Calculated properties

amorphous In-Ga-Zn oxide (In:Ga:Zn = 2:1:1), Ga atom (bonded to 6 O at 1.87 to 2.13 Å), defect-free, quenched sample 4 / LAK on r2SCAN geometries (remark: such values missed their lab check; a learned potential made the glass) / C_Q(⁷¹Ga) -16.2 MHz
beta-Si3N4 (space group P63/m), Ti on Si's site next to a vacancy of N, charge -2, spin 1/2, on the N site with 3 Si at a mean 1.74 Å, about Cs symmetry, nucleus: Ti with 3 N at 2.00 to 2.02 Å, part of the defect and with the most spin / hybrid DFT (HSE06) (remark: transition-metal guests' couplings missed their lab check; much of the isotropic part may be the PAW potential's error; the orbital term is left out, and may be large) / smallest-magnitude principal value of the ⁴⁷Ti hyperfine tensor 4.28 MHz / intermediate-magnitude principal value of the ⁴⁷Ti hyperfine tensor 31.0 MHz / principal value of A(⁴⁷Ti) with the largest magnitude 48.3 MHz / core spin-polarisation contribution to the ⁴⁷Ti Fermi contact term 45.9 MHz
Ru_i in amorphous Al₃O₃N, q = -1, midgap Fermi level, mean over the most stable site in each supercell / r2SCAN+rVV10 on r2SCAN geometries (remark: not checked against measurements; a learned potential made the glass) / solution energy relative to bulk Ru 5.35 eV / insertion energy relative to an isolated Ru atom -1.32 eV
monoclinic hafnium oxide, complex of interstitial N and interstitial N, charge +1, spin 1/2, about C1 symmetry, nucleus: Hf with 7 O at 2.05 to 2.36 Å and 1 N at 2.31 Å, 3.35 Å from the atom with the most spin / DD-PBE0 on HSE06 geometries (remark: this charge is never the stable one) / Voronoi spin population of the atom 0.012 electrons
gaseous WCl2(OH), name: dichloro(hydroxo)tungsten / r2SCAN-D4//ωB97X-D3(BJ) (remark: not checked against measurements; a ground state's spin is unsure) / adiabatic ionisation potential (AIP) 7.54 eV / adiabatic electron affinity (EA_a) 1.14 eV / anion VDE 1.24 eV
reaction Ru(acac)2(CO)2* → Ru(acac)2(CO)* + CO* on Ru(0001) precovered with 1.9 acac per nm², 1.59 nm² cell, acac: acetylacetonate / harmonic transition-state theory on r2SCAN+rVV10//rev-vdW-DF2 (remark: the same calculation in rev-vdW-DF2 missed its lab check on clean surfaces' barriers; the saddle has no imaginary mode on a rigid slab; may be too fast, as any rise to the separated fragments isn't counted) / log10 k_fwd (s⁻¹) at 200 °C 3.4 / log10 k_fwd (s⁻¹) at 300 °C 5.0 / log10 k_fwd (s⁻¹) at 400 °C 6.1
gaseous Zr(NCO)4, name: tetrakis(isocyanato)zirconium / ωB97M-V//ωB97X-D3(BJ) (remark: not checked against measurements) / vertical ionization energy 11.17 eV / adiabatic ionisation potential (AIP) 10.66 eV / VEA 1.11 eV / adiabatic electron affinity (EA_a) 1.74 eV / anion VDE 2.57 eV
amorphous InGaZnO₄ quenched at 3 K/ps, O atom (bonded to 1 In and 2 Ga; 3.15 Å from the defect) at an O vacancy (charge 0; the missing O was bonded to 1 In and 2 Ga; nearest metals Ga at 1.5 Å, Ga at 1.7 Å, In at 2.4 Å, In at 3.2 Å and Ga at 3.6 Å) / DFT (r2SCAN) (remark: not checked against measurements; a learned potential made the glass; with the core hole its sign may differ) / initial-state chemical shift of the O 1s binding energy from its mean in the defect-free film 0.14 eV / defect-induced initial-state shift in the O 1s binding energy of the same atom -0.05 eV